According to HSE06, the Ge<sub>Si</sub>-V<sub>C</sub> complex in 4H-silicon carbide (4H polytype, charge -1, spin 1/2, on the hexagonal site of C and the hexagonal site of Si, about C1 symmetry, nucleus: Ge with 3 C at 1.99 to 2.02 Å, part of the defect, 2.97 Å from the atom with the most spin) (remark: the isotropic part lacks core polarization) has an isotropic ⁷³Ge hyperfine coupling a of -67.1 MHz and an axial ⁷³Ge hyperfine coupling b (A∥ = a + 2b) of -4.14 MHz.

According to r²SCAN ΔSCF on r²SCAN+rVV10 geometries, a Ta atom (in Cl3Ta; bonded to 3 Cl, and to 4 Mo of the surface) of reacted TaCl5 (split into Cl3Ta (on Mo) and 2 × Cl (on Mo)) on bare Mo(110) surface (adsorbate coverage of 0.89 per nm²) (remark: not checked against measurements; other products may be lower; less sure for a transition metal in a compound) has a core-level Ta 4f7/2 binding-energy shift (relative to Ta bonded to 5 Cl in gaseous TaCl5, after adding the adsorbate-free surface's work function) of -5.61 eV, an initial-state part of the Ta 4f7/2 shift (relative to Ta bonded to 5 Cl in gaseous TaCl5, after adding the adsorbate-free surface's work function) of -2.35 eV and a final-state (screening) part of the Ta 4f7/2 shift (relative to Ta bonded to 5 Cl in gaseous TaCl5, after adding the adsorbate-free surface's work function) of -3.26 eV.